We ran r²SCAN+rVV10 on the Ba2ZrS4 (001) (I4/mmm)/Ge (111) (Fd-3m) interface and found that its ideal work of separation is 0.831 J/m^2, its shortest film–substrate distance is 2.32 Å and its interface dipole Δ is -1.86 eV.